DFT results

We ran DFT (PBEsol) on the Ag_Zn defect (site 3 of 3) in Ca2Zn4Ga3Si (P-4m2, #115) (1 out of 12) (remark: doubtful) and found that its electronic DOS in a window of about ±0.4 eV centered on the Fermi energy is 0.307 states/eV per atom.
We ran DFT (PBEsol) on the (100) facet of TlInF3 (I4/mmm, #139) (t_film = 6.5 Å) and found that its surface energy is 0.30 J m-2.
When orthorhombic perovskite lanthanum indium oxide is calculated with r2SCAN-L, the calculated bandgap energy is 3.23 eV.
When Sr2PAt (R-3m, #166) is calculated with mBEEF, the calculated max. energy gap near E_F is 2.295 eV and the calculated highest occupied to lowest unoccupied eigenvalue gap is 2.295 eV.
When a 2D form of molybdenum(IV) telluride (MoTe2) (P-6m2, #187) (2-layer slab) is calculated with rVV10, the reciprocal of the direction-averaged inverse hole effective mass is 0.705 m0.
When the (100) facet of TiGeO4 (I-4m2, #119) (t_film = 7.4 Å) is calculated with MACE-MPA-0 (machine-learned potential), the surface energy is 0.69 J m-2.
We ran r2SCAN+rVV10 on the neutral V_Ba defect (next to 5 F and 4 O) in Ba2CrO3F (P4/nmm, #129) (28-atom supercell) and found that its calculated max. energy gap near E_F is 0.713 eV and its calculated highest occupied to lowest unoccupied eigenvalue gap is 0.000 eV.
We ran MS0 on the (101) facet of CaBi2F8 (I4/mmm, #139) (t_film = 10.0 Å) and found that its calculated bandgap energy is 4.61 eV.
When the (100) surface of Cu2SiS3 (Cmc21) (10.8 Å film) is calculated with DFT-LDA, the E_vac − E_VBM is 5.44 eV.
When the (11-20) facet of KScSe2 (P-3m1, #164) (t_film = 13.7 Å) is calculated with WC, the electron affinity χ is 2.97 eV.
When the (100) facet of CaCuAl (Pnma, #62) (t_film = 7.0 Å) is calculated with r2SCAN meta-GGA, the surface energy is 1.08 J m-2.
When the C_S defect (3-fold site) in Al5S8 (F-43m, #216) (1 out of 32) is calculated with r2SCAN meta-GGA, the electronic DOS in a window of about ±0.4 eV centered on the Fermi energy is 0.000 states/eV per atom.